Calculated properties

monoclinic AlGaS2Te (Cc, #9)
functional: PET-MAD-S 1.6 (machine-learned potential)
volume: 25.8 Å³ per atom